Computed values

[Fe(C₂F₃O₂)(H₂O)₅]²⁺(aq), octahedral, sextet, ligand bound by 1 carboxyl O; ligand, in any protonation state: trifluoroacetate
functional: B3LYP-D4/C-PCM with no outer waters
internuclear distance between the most positively charged H and the O bonded to it: 0.974 angstrom
zero-point energy (ZPE): 399.4 kJ mol⁻¹
coordination number of the Fe center: 6

[Ir(NH₃)(OH)(H₂O)₄]²⁺(aq), octahedral structure, 2S + 1 = 1
functional: B3LYP-D4/C-PCM with no outer waters
internuclear distance between the most positively charged H and the O bonded to it: 0.974 angstrom
zero-point energy (ZPE): 410.2 kJ mol⁻¹
coordination number of the Ir center: 6

aqueous species VO₂(C₂H₃O₂)(OH)⁻, tetrahedral, singlet, ligand bound by 1 carboxyl O; ligand, in any protonation state: acetate
functional: B3LYP-D4/C-PCM with no outer waters
internuclear distance between the most positively charged H and the O bonded to it: 0.972 angstrom
zero-point energy (ZPE): 182.8 kJ mol⁻¹
coordination number of the V center: 4

aqueous [Sb(C2H3O2)(OH)2(H2O)], seesaw, singlet, ligand bound by 1 carboxyl O; ligand, in any protonation state: acetate
functional: B3LYP-D4/C-PCM with no outer waters
internuclear distance between the most positively charged H and the O bonded to it: 0.971 angstrom
zero-point energy (ZPE): 260.0 kJ mol⁻¹
coordination number of the Sb center: 4

aqueous [Zn(CHO2)(H2O)5]⁺, octahedral, singlet, ligand bound by 1 carboxyl O; ligand, in any protonation state: formate
functional: B3LYP-D4/C-PCM with no outer waters
internuclear distance between the most positively charged H and the O bonded to it: 0.971 angstrom
zero-point energy (ZPE): 381.3 kJ mol⁻¹
coordination number of the Zn center: 6

aqueous [CoCl2(OH)(H2O)2]⁻, trigonal bipyramidal, quartet
functional: B3LYP-D4/C-PCM with no outer waters
internuclear distance between the most positively charged H and the O bonded to it: 0.971 angstrom
zero-point energy (ZPE): 163.4 kJ mol⁻¹
coordination number of the Co center: 5

aqueous [Cu(C3H2O4)(H2O)2]⁻, T-shaped, singlet, ligand bound by 1 carboxyl O; ligand, in any protonation state: malonate
functional: B3LYP-D4/C-PCM with no outer waters
internuclear distance between the most positively charged H and the O bonded to it: 0.972 angstrom
zero-point energy (ZPE): 267.8 kJ mol⁻¹
coordination number of the Cu center: 3

[Ga(H₃SiO₄)(H₂O)₅]²⁺(aq), octahedral, singlet, ligand bound by 1 O, protonated at O ×3; ligand, in any protonation state: silicate
functional: B3LYP-D4/C-PCM with no outer waters
internuclear distance between the most positively charged H and the O bonded to it: 0.974 angstrom
zero-point energy (ZPE): 460.5 kJ mol⁻¹
coordination number of the Ga center: 6

[Ga(CHO₂)(H₂O)₅]²⁺(aq), octahedral, singlet, ligand bound by 1 carboxyl O; ligand, in any protonation state: formate
functional: B3LYP-D4/C-PCM with no outer waters
internuclear distance between the most positively charged H and the O bonded to it: 0.974 angstrom
zero-point energy (ZPE): 394.1 kJ mol⁻¹
coordination number of the Ga center: 6

[As(H₂PO₄)(OH)₂]⁰(aq), trigonal pyramidal, singlet, ligand bound by 1 phosphoryl O, protonated at phosphoryl O ×2; ligand, in any protonation state: phosphate
functional: B3LYP-D4/C-PCM with no outer waters
internuclear distance between the most positively charged H and the O bonded to it: 0.974 angstrom
zero-point energy (ZPE): 175.7 kJ mol⁻¹
coordination number of the As center: 3

aqueous [SiO2(C2H3O2)(OH)]²⁻, tetrahedral, singlet, ligand bound by 1 carboxyl O; ligand, in any protonation state: acetate
functional: B3LYP-D4/C-PCM with no outer waters
internuclear distance between the most positively charged H and the O bonded to it: 0.968 angstrom
zero-point energy (ZPE): 189.1 kJ mol⁻¹
coordination number of the Si center: 4

aqueous species PtCl(OH)₄(H₂O)⁻, octahedral structure, 2S + 1 = 1
functional: B3LYP-D4/C-PCM with no outer waters
internuclear distance between the most positively charged H and the O bonded to it: 0.976 angstrom
zero-point energy (ZPE): 210.1 kJ mol⁻¹
coordination number of the Pt center: 6

[Ir(OH)(H₂O)₅]²⁺(aq), octahedral structure, 2S + 1 = 1
functional: B3LYP-D4/C-PCM with no outer waters
internuclear distance between the most positively charged H and the O bonded to it: 0.975 angstrom
zero-point energy (ZPE): 375.2 kJ mol⁻¹
coordination number of the Ir center: 6

aqueous [TiO(C4H2O4)(H2O)3], distorted octahedral, singlet, ligand bound by 2 carboxyl O; ligand, in any protonation state: maleate
functional: B3LYP-D4/C-PCM with no outer waters
internuclear distance between the most positively charged H and the O bonded to it: 0.972 angstrom
zero-point energy (ZPE): 358.0 kJ mol⁻¹
coordination number of the Ti center: 6

[Pt(C₃H₂O₄)(H₂O)₂]⁰(aq), square planar, singlet, ligand bound by 2 carboxyl O; ligand, in any protonation state: malonate
functional: B3LYP-D4/C-PCM with no outer waters
remark: a structure keeps a stray imaginary mode
internuclear distance between the most positively charged H and the O bonded to it: 0.975 angstrom
zero-point energy (ZPE): 279.2 kJ mol⁻¹
coordination number of the Pt center: 4

[Fe(C₃H₄N₂)(H₂O)₅]²⁺(aq), octahedral, quintet, ligand bound by 1 ring N, protonated at ring N; ligand, in any protonation state: pyrazole
functional: B3LYP-D4/C-PCM with no outer waters
internuclear distance between the most positively charged H and the O bonded to it: 0.971 angstrom
zero-point energy (ZPE): 510.3 kJ mol⁻¹
coordination number of the Fe center: 6